DFT results

ordered Ta0.5Nb0.5SeSI2, 2D sheet, +1.5% in-plane uniaxial strain perpendicular to the shortest lattice vector; DFT-PBEsol; electron affinity: 3.74 eV